With SevenNet-l3i5 (machine-learned potential), we obtain for Sb_Co⁰ in skutterudite CoSb3 (Sb-rich environment, 32 atoms per supercell) a defect formation energy of 2.14 eV.

With PBEsol, we obtain for Hf4Co7Ge6 (space group Im-3m) a lattice parameter along the a axis of 7.738 Å.

Calculations on Va_Ba⁰ in BaAg2TiS4 (space group I222) (32-atom cell, chemical potentials of the pure elements) with r2SCAN+D3(BJ) (remark: doubtful: it includes the strain energy of another functional's geometry) yield a defect formation energy of 6.83 eV.

Calculations on Ti_Sb (next to 2 S, 2 Se and 1 Te) in AsSb3STe2Se3 (space group Cm) (1 in every 9 substituted) with PBEsol yield an energy of substitution of -1.45 eV.

With PBEsol, we obtain for Fe substituting for Al in A15 Nb3Al (space group Pm-3n) (1 in 8) an energy of substitution of 0.39 eV.

Calculations on the (111) facet of fluorite-type SrCl2 (4.0 Å thick) with PBEsol yield an electron affinity of 2.14 eV.

Calculations on chalcopyrite CdGeAs2 (space group I-42d) with r²SCAN yield a Hill-averaged shear modulus GH of 30.85 GPa, a Hill Young's modulus EH of 79.26 GPa, a C11 of 92.37 GPa, a C12 of 46.04 GPa, a C13 of 48.69 GPa and a C33 of 81.17 GPa. Experiment gives it a shear modulus of 28 GPa, a Young's modulus of 74 GPa, a C11 of 94.5 GPa (tetragonal, single crystal, 298 K), a C12 of 60.5 GPa (single crystal), a C13 of 59.6 GPa (single crystal) and a C33 of 86.6 GPa (single crystal).

With LDA, we obtain for N_O in rutile SnO2 (space group P4_2/mnm) (25% N-doped, under +3% (001) epitaxial strain) (remark: doubtful) a largest on-site spin moment of 0.672 μ_B.